DFT results

Compound & Space group & Theory & Density of states within about 0.2 eV of the Fermi energy [states/eV per atom] \\
\hline
Re$_{2}$CrMn$_{3}$ & R$\bar{3}$m, no. 166 & TM & 0.754 \\